crystal  symmetry  method  heat of formation [eV per atom]
ZrTa3Ga2  Fmm2  r2SCAN+SOC  -0.36